DFT results

Formula  Space group  Case  Theory  Remark  Result  experiment
hexagonal Mn3Sn  P6_3/mmc  under an applied pressure of 2 GPa  PBEsol+DMFT  -  largest lasting moment of a d shell in the paramagnet 3.375 μB; largest instantaneous moment of a d shell 3.562 μB  -
TiRhCu2  I4/mmm  uniaxial strain ∥ [100]: -1.5%  GGA-PBEsol  -  calculated band gap 0.00 eV  -
AgSn2Sb3  Cm  -  MACE-MPA-0 (machine-learned potential)  -  lowest optical phonon at the zone centre (negative if imaginary) 23.11 cm⁻¹  -
K2CdSiTe4  I-42m  +3% (110) biaxial strain  HSE  -  strain normal to the (110) plane -1.781 %  -
CrRu3Al2  Cmmm  -  GGA-PBEsol  -  lattice constant a 4.200 Å; lattice constant b 12.56 Å; lattice constant c 2.942 Å; density 8.758 g/cm³; mean distance to the nearest neighbour 2.537 Å  -
SrO2  Pa-3  -  r2SCAN+D4  -  formation energy -2.07 eV/atom  SrO2 (I4/mmm): formation enthalpy -153.6 kcal/mol, or -2.22 eV/atom (298 K)
W3C  Pnma  cell parameters taken from Cr3C  PET-OMat-S (machine-learned potential)  -  bulk modulus 999 GPa  -
B19 VPt  Pmma  +3.6% strain along the [100] axis, no transverse cell relaxation  TM  -  mean Fermi velocity 2.994 10⁵ m/s; energy relative to the unstrained cell 26.93 meV/atom; uniaxial stress, positive in tension 15.59 GPa  -
SrCu2O2  I4_1/amd  -1.5% (100) biaxial strain  GGA-PBEsol  doubtful  mean in-plane stress, positive in tension -2.877 GPa  -
Sn3SiS4Se4  P2/m  +1.5% (100) biaxial strain  PET-OMAD-S+D3(BJ) (machine-learned potential)  doubtful: it relaxed to a cell whose proportions differ from the given one's by over 8%  energy relative to the unstrained cell 3.971 meV/atom; mean in-plane stress, positive in tension 1.948 GPa  -
Ag2BiGaSe4  P-1  P-1 order  GGA-PBEsol  -  formation energy -0.29 eV/atom  -
Mn5Ni  P-62m  -  GGA-PBEsol  -  density of states within about 0.2 eV of the Fermi level 1.281 states/eV per atom; shear modulus (Hill average) 132.2 GPa; Young's modulus (Hill average) 346.2 GPa; elastic constant C11 470.3 GPa; elastic constant C12 254.1 GPa; elastic constant C13 178.6 GPa  -
TlCoF6  R-3  -  r²SCAN  -  spin polarisation near the Fermi level -100 %; largest spin moment on one atom 3.220 μB  -
cassiterite (SnO2)  -  -1.5% (100) biaxial strain  HSE  -  calculated smallest direct gap 3.092 eV; hole mass (harmonic mean over directions) 1.424 m_e; energy relative to the unstrained cell 5.355 meV/atom; mean in-plane stress, positive in tension -4.535 GPa  SnO2 (P42/mnm): band gap 3.6 eV (n-type)
RbFeO6I  P312  under an applied pressure of 10 GPa  BLYP  -  net magnetic moment 0.22 μB/atom  -
CaHfSiGeO7  P1  -  HSE  -  calculated smallest direct gap 6.448 eV  -
CsNbS2  P-6m2  -  r²SCAN  doubtful  mean electron effective mass 0.74 m_e  -
MgLuAg2  P4/mmm  -  PET-OMat-S (machine-learned potential)  -  bulk modulus 60 GPa  -
KLuFeCl6  P312  -  r²SCAN  -  volume 28.6 Å³/atom  -
TiIr2  Fd-3m  -  PET-MAD-S 1.6 (machine-learned potential)  -  shear modulus (Hill average) 107.9 GPa; Young's modulus (Hill average) 284.4 GPa; energy relative to the Cmmm structure 415.6 meV/atom; Poisson's ratio (Hill average) 0.318; longitudinal speed of sound in a polycrystal 5.176 km/s; transverse speed of sound in a polycrystal 2.674 km/s  -
Ga7P5Sb2  R3m  -0.75% (10-10) biaxial strain  GGA-PBEsol  -  volume 22.2 Å³/atom  -
AlSe  -  two-dimensional structure, strained +1% along both in-plane axes  rev-vdW-DF2  -  electron affinity 4.05 eV  -
ZrMo3Se8  R-3m  -  HSE  -  density of states within about 0.4 eV of the Fermi level 0.402 states/eV per atom  -
Hf3TiRh4Si4  Cm  -  HSE12  -  calculated band gap 0.00 eV  -
TaNb6WC4  P3m1  (0001) in-plane biaxial strain of +1%, no out-of-plane cell relaxation  r²SCAN  -  mean distance to the nearest neighbour 2.193 Å; shortest distance from W to its first shell of neighbours 2.145 Å; longest distance from W to its first shell of neighbours 2.145 Å  -
Cd2SnSSe2  P-3m1  -  PET-MAD-S 1.6 (machine-learned potential)  -  shear modulus (Hill average) 27.32 GPa; Young's modulus (Hill average) 71.68 GPa; elastic constant C11 97.41 GPa; elastic constant C12 46.13 GPa; elastic constant C13 46.44 GPa; elastic constant C33 98.51 GPa  -
KBaAgHfS4  P-42c  -  GGA-PBEsol  -  onset of strong absorption (10 per μm) 2.550 eV; reflectance at 589 nm 23.10 %; refractive index at 589 nm 2.840; extinction coefficient at 589 nm 0.168; refractive index at 193 nm 1.911; extinction coefficient at 193 nm 1.595  -
Mn7Ga2O6  C2/m  -  r²SCAN  -  lattice constant a 17.38 Å; lattice constant b 2.961 Å; lattice constant c 7.398 Å; density 5.599 g/cm³; mean distance to the nearest neighbour 2.073 Å; β of the conventional cell 105.0 °  -
Ba2Mg2Sb3  C2/m  uniaxial strain ∥ [001]: +1%  HSE  -  longest distance from Mg to its first shell of neighbours 3.035 Å; mean transverse strain -0.215 %  -
Rb2NbBr2I4  I4/mmm  -  WC  doubtful: a missing or small moment may come from starting with too little spin, or none  density of states within about 0.2 eV of the Fermi level 1.037 states/eV per atom  -
V2Fe  I4/mmm  cell parameters taken from V2Ru  r²SCAN  doubtful  net magnetic moment 0.09 μB/atom  -
Pb3SnSe2Te2  R3m  -  PET-MAD-S 1.6 (machine-learned potential)  -  volume 31.8 Å³/atom  -